Calculated properties

NbHf4C4 (I4/m, No. 87) by PBEsol+DMFT -> largest lasting moment of a d shell in the paramagnet 0.172 μB, largest instantaneous moment of a d shell 1.693 μB
Zn4HgSeTe4 (R3m, No. 160) by r²SCAN -> calculated smallest direct gap 0.388 eV
tin sesquiselenide(10-11) surface (R-3c, No. 167), slab thickness = 5.8 Å by GGA-PBEsol -> electron affinity 4.72 eV
Co2Ge3O8 (C2/m, No. 12) by HISS -> calculated band gap 4.91 eV
ZnTi5Sb2(101) surface (I4/mcm, No. 140), slab thickness = 11.4 Å by r2SCAN+SOC -> work function 3.76 eV
AlInTe3(010) surface (Cc, No. 9), slab thickness = 6.4 Å by N12-SX -> ionization potential 5.64 eV
Pd5YMgAs2 (P4/mmm, No. 123) by r²SCAN -> density 8.655 g/cm³, mean distance to the nearest neighbour 2.608 Å, lattice constant a 4.193 Å, lattice constant c 8.676 Å, mean distance from As to its 5 nearest neighbours 2.443 Å
BiCuCa (P63mc, No. 186), Bi-site Sb, site fraction 1/8 by GGA-PBEsol -> lattice constant a 4.563 Å, lattice constant c 7.609 Å, mean distance from the doped site to its 10 nearest neighbours 3.060 Å, change in volume per atom -0.333 %